crystal, space group, system, method, remark, result
barium strontium oxide (BaSr2O3), "P-3m1, trigonal", "(10-10) slab, film thickness 6.4 Å", HSE06@PBE, -, E_vac − E_CBM 1.11 eV
Cu-Mn-Sn compound Cu2MnSn, "Ama2, orthorhombic", "(1 0 0) slab, film thickness 4.3 Å", MACE-MPA-0 (machine-learned potential), not the ground state, surface energy 0.85 J m⁻²